Computed values

LAK on r2SCAN geometries predicts that an In atom (bonded to 6 O; 3.80 Å from the defect) at an O vacancy holding one H (charge -1; as H on metal; the missing O was bonded to 3 In and 1 Ga; nearest metals Ga at 1.9 Å, In at 2.6 Å, In at 2.7 Å, In at 3.1 Å and Ga at 3.2 Å) in reduced-density amorphous InGaZnO4 (ρ = 5.53 g cm⁻³) (remark: such values missed their lab check, which had only other elements; a learned potential made the glass; metals trap two of the electrons, and in HSE06 such forms are almost never as stable as charge +1; includes a lasting rearrangement of the glass) has a quadrupole coupling C_Q of ¹¹⁵In of 182 MHz.
transition-state theory on r2SCAN+rVV10 predicts that the reaction O-H* + SiH(NMe2)3 → O-Si(NMe2)3* + H2 (SiH(NMe2)3 = tris(dimethylamino)silane) on model SiOCH: methylated a-SiO2, 2.8 Si-CH3 nm⁻², 1.4 OH nm⁻² (10 Pa gas pressure, 1.45 nm² cell) (remark: this method missed its lab check on sticking probabilities; one patch of a glass that a learned potential made; the slab may have a lower form; with estimated vibrations) has a log10 of the prefactor of the reaction from the adsorbed state in s⁻¹ (250 °C) of 11.3 and a log10 of the rate constant of the reaction from the adsorbed state in s⁻¹ (250 °C) of -5.4.
r2SCAN+rVV10//rev-vdW-DF2 predicts that CH2CCH2* → CH2CCH* + H* on the Al-terminated θ-CuAl2(001) surface (remark: the same calculation in rev-vdW-DF2 missed its lab check; the surface itself rearranges) has an activation barrier from the adsorbed reactant of 1.56 eV and an energy of the transition state relative to the gas-phase reactant of -0.87 eV.
DFT (r2SCAN) predicts that Si at the (21-31) twin boundary in hcp Ru (most stable interstitial site, one solute atom per 0.93 nm²) (remark: this method missed its lab check) has a segregation energy from a substitutional site in bulk Ru (negative if bound) of -0.72 eV.
DD-r2SCAN + one-dimensional multiphonon theory with HSE06 coupling gives Te on the O site in monoclinic HfO2 (P21/c) (3-fold Hf-coordinated O site, mean distance 2.08 Å, total magnetic moment 0 μB for q = +2 and 1 μB for q = +1) (remark: it has rearranged away from the named sites; a lower electronic state was found; one charge is never the lowest (negative U); the host also self-traps holes; depends on where the coupling is taken; such values missed their lab check badly, and real capture can be far faster) a direct multiphonon capture cross-section at 300 K (hole capture at charge +1) of 1.3e-24 cm².
DFT (r2SCAN) gives a pair made of N on the O site and a vacant O site in alpha-Al2O3 (R-3c) (charge +1, C1 symmetry, local vibrational mode: the only one) (remark: its lab check passed, but had no case like this) a harmonic wavenumber of 934 cm-1 and a harmonic wavenumber (¹⁵N in place of ¹⁴N at the defect's N) of 912 cm-1.
HSE06+rVV10 on r2SCAN+rVV10 geometries gives one Ag atom on free-standing graphene with a trivacancy (remark: not checked against measurements; leaving the opening costs more) a barrier to pass through the sheet from its deepest site of 1.13 eV.
r2SCAN-D4//ωB97X-D3(BJ) gives the gas-phase dissociative electron attachment e⁻ + SnMe2(NH2)2 → SnMe(NH2)2 + CH3⁻ (remark: not checked against measurements) a thermochemical threshold energy at 0 K of 2.61 eV.
r2SCAN+rVV10 gives a surface F atom (bonded to Si; 0.5 Å below the adsorbate-free surface's top heavy atom) beside intact adsorbed MoO2Cl2 on Si(100)-(2×1):F with F–Si–Si–F dimers (coverage = 0.85/nm2) (remark: a bond of the surface opens) a bond length F-Si of 1.60 Å.
RPBE on r2SCAN geometries predicts that Pb on Au's site at the top of the slip by 1/6[11-2] on (111) in Au (Fm-3m) (remark: not checked against measurements) has a segregation energy (on the site nearest the fault plane, negative if bound) of -0.124 eV.
scalar-relativistic CCSD(T) predicts that the Na–Al pair (neutral atoms, isolated) (lowest potential curve found, separated-atom asymptote set to zero) (remark: not checked against measurements) has an interaction energy (0.35 Å apart) of 963.3 eV, an interaction energy (0.4 Å apart) of 690.4 eV, an interaction energy (0.45 Å apart) of 514.4 eV, an interaction energy (0.5 Å apart) of 398.1 eV, an interaction energy (0.6 Å apart) of 262.1 eV and an interaction energy (0.7 Å apart) of 157.9 eV.
DD-PBE0 on HSE06 geometries gives Cr on the Si site in beta-Si3N4 (net charge -2, S = 2 spin state, roughly Cs-symmetric) a net spin on all the Cr atoms of 3.50 electrons, a net spin on all the N atoms of 0.33 electrons and a net spin on all the Si atoms of 0.17 electrons.
DFT (r2SCAN) predicts that the NbSi2(11-20) surface Si vacancy (C40, Nb/Si-terminated) (lowest-energy termination, no surface reconstruction) (remark: not checked against measurements; its lowest form is Si vacancy plus Si on Nb's site plus Nb on Si's site; this ideal face wouldn't be stable in equilibrium) has a Vineyard attempt frequency (along [001]) of 32 THz and a magnitude of the saddle's imaginary frequency (along [001]) of 2.1 THz.